Q: What does DFT (r2SCAN) give for Ag at the Σ13 (431) symmetric tilt grain boundary about [-111] in bcc Mo (Γ = 1/1.01 atoms/nm²) (remark: only its sign was checked against measurements)?
A: The change in Griffith work of interfacial separation per solute atom (Rice-Wang, negative if embrittling), solute kept at the site where cleavage finds it is -0.98 eV and the change in work of separation per area, solute retained at the site exposed by cleavage is -0.16 J/m2.

Task: estimate the HSE06 on r²SCAN geometries result for a Ga atom (bonded to 4 O; 2.56 Å from the defect) at interstitial H (charge +1; as a hydroxyl; nearest metals Ga at 2.3 Å, Zn at 2.4 Å, Zn at 2.5 Å, Ga at 2.6 Å and Zn at 3.2 Å) in amorphous InGaZnO4 (cooled at 3 K/ps) (remark: such values missed their lab check; a learned potential made the glass).
Answer: ⁷¹Ga quadrupolar coupling constant C_Q 32.0 MHz

Task: estimate the PBEsol at r²SCAN's lattice result for a nearest-neighbor H_{i}–Y_{Hf} pair in monoclinic HfZrO4 (HZO) in Pc, #7 (polar orthorhombic phase, Hf and Zr in alternate (001) planes, charge 0, C1 symmetry, local vibrational mode: the 2nd highest of 2, a bend or wag of H across its bond to O).
Answer: harmonic frequency ω 921 cm-1

Task: estimate the harmonic transition-state theory on r²SCAN+rVV10//rev-vdW-DF2 result for CH3CH* → CH3* + CH* on the Si-terminated HfSi(210) surface (b < c < a) (remark: the same calculation in rev-vdW-DF2 missed its lab check on barriers).
Answer: log10 k_fwd (s⁻¹) at 200 °C -2.7, log10 k_fwd (s⁻¹) at 300 °C 0.3, log10 k_fwd (s⁻¹) at 400 °C 2.4 and log10 of the backward rate constant in site⁻¹ s⁻¹ at 300 °C and unit coverages 4.1